Simulation summary

[LDA] In3NAsSb [Cm]: theoretical bandgap energy = 0.00 eV
[MS2] In3AlP2Sb2 [Amm2]: theoretical bandgap energy = 0.35 eV
[BLYP] CdCu2GeS3Se [Cm]: theoretical bandgap energy = 0.41 eV
[HSE06] Hg3PbSe3Te [Pmm2]: theoretical bandgap energy = 1.13 eV